Computed values

[r²SCAN+D3(BJ)] Pt4S2Se5Te (P3m1), neutral missing S atom (site 1 of 2), supercell of 36 atoms: mean outward shift of the defect site's first shell of neighbours = 0.021 Å, largest shift of a host atom = 0.132 Å
[DFT-r2SCAN] Ba3Mg4Au4 (Immm), neutral missing Au atom (next to 3 Ba and 6 Mg), supercell of 33 atoms: mean outward shift of the defect site's first shell of neighbours = 0.038 Å, largest shift of a host atom = 0.110 Å
[DFT-r2SCAN] In4Ga2P3Sb3 (P1), neutral missing In atom (site 1 of 4), supercell of 36 atoms: mean outward shift of the defect site's first shell of neighbours = -0.283 Å, largest shift of a host atom = 0.537 Å
[DFT-r2SCAN] In5AlAsSb5 (Cm), neutral In-on-Sb antisite (site 4 of 5), 36-atom cell: mean outward shift of the defect site's first shell of neighbours = -0.028 Å, largest shift of a host atom = 0.138 Å
[DFT-r2SCAN] ScNi8Au3 (R3m), neutral missing Ni atom (site 2 of 4), supercell of 36 atoms: mean outward shift of the defect site's first shell of neighbours = -0.047 Å, largest shift of a host atom = 0.062 Å
[DFT-r2SCAN] LiSr3Ru2O9 (P-3), neutral missing Sr atom (site 1 of 2), supercell of 45 atoms: mean outward shift of the defect site's first shell of neighbours = 0.036 Å, largest shift of a host atom = 0.098 Å
[DFT-r2SCAN] NiZnAs (F-43m), neutral Ni-on-As antisite, supercell of 24 atoms: mean outward shift of the defect site's first shell of neighbours = 0.052 Å, largest shift of a host atom = 0.115 Å
[DFT-r2SCAN] cubic tantalum carbide, neutral missing C atom, supercell of 32 atoms: mean outward shift of the defect site's first shell of neighbours = 0.022 Å, largest shift of a host atom = 0.022 Å